Calculated properties

Task: estimate the r2SCAN + dilute-defect thermodynamics result for YSi (space group Cmcm) (0.2 at.% excess Y) (remark: this method missed its lab check on diffusion in compounds).
Answer: Ea,eff for V_Si-mediated diffusion along [001] at 300 °C (formation + migration) 1.27 eV, Ea,eff for V_Y-mediated diffusion along [001] at 300 °C (formation + migration) 5.99 eV, effective activation energy for diffusion along c via the Y antisite-vacancy pair at 300 °C (formation + migration) 2.47 eV and effective diffusion activation energy, interstitial Y, c direction, 300 °C, including formation and migration contributions 6.04 eV

Q: What does RPBE + dilute-defect thermodynamics give for orthorhombic TiSi (space group #62) (0.2 at.% excess Si) (remark: the same calculation in r2SCAN missed its lab check on diffusion in compounds)?
A: The Ea,eff for V_Si-mediated diffusion along [001] at 300 °C (formation + migration) is 6.35 eV, the Ea,eff for V_Ti-mediated diffusion along [001] at 300 °C (formation + migration) is 3.76 eV, the effective activation energy for divacancy-mediated diffusion along the c axis at 300 °C (formation + migration) is 5.32 eV and the effective diffusion activation energy, interstitial Si, c direction, 300 °C, including formation and migration contributions is 3.87 eV.

Q: What does RPBE + dilute-defect thermodynamics give for TaSi2 (space group P6222) (0.2 at.% excess Si) (remark: the same calculation in r2SCAN missed its lab check on diffusion in compounds)?
A: The Ea,eff for V_Si-mediated diffusion along [001] at 300 °C (formation + migration) is 3.47 eV, the effective activation energy for diffusion along c via the Ta antisite-vacancy pair at 300 °C (formation + migration) is 8.69 eV and the effective diffusion activation energy, interstitial Si, c direction, 300 °C, including formation and migration contributions is 3.61 eV.

Q: What does r2SCAN + dilute-defect thermodynamics give for hexagonal NbSi2 (space group #180) (0.2 at.% excess Nb) (remark: this method missed its lab check on diffusion in compounds)?
A: The Ea,eff for V_Si-mediated diffusion along [001] at 300 °C (formation + migration) is 2.16 eV, the effective activation energy for diffusion along c via the Nb antisite-vacancy pair at 300 °C (formation + migration) is 1.66 eV, the effective diffusion activation energy, interstitial Nb, c direction, 300 °C, including formation and migration contributions is 4.71 eV and the effective diffusion activation energy, interstitial Si, c direction, 300 °C, including formation and migration contributions is 4.84 eV.

Q: What does RPBE + dilute-defect thermodynamics give for orthorhombic Rh2Si (space group #62) (0.2 at.% excess Rh) (remark: the same calculation in r2SCAN missed its lab check on diffusion in compounds; a lower path may exist)?
A: The Ea,eff for V_Si-mediated diffusion along [001] at 300 °C (formation + migration) is 3.37 eV, the effective activation energy for diffusion along c via the Rh antisite-vacancy pair at 300 °C (formation + migration) is 3.01 eV and the effective activation energy for divacancy-mediated diffusion along the c axis at 300 °C (formation + migration) is 3.32 eV.

Q: What does PBEsol + dilute-defect thermodynamics give for tetragonal LaSi2 (space group #141) (0.2 at.% excess Si) (remark: the same calculation in r2SCAN missed its lab check on diffusion in compounds)?
A: The total effective activation energy (vacancy formation plus migration) for diffusion perpendicular to the c axis by Si vacancies at 300 °C is 1.73 eV and the total effective activation energy Q for diffusion perpendicular to the c axis by the La antisite/vacancy defect pair at 300 °C, sum of formation and migration terms is 8.77 eV.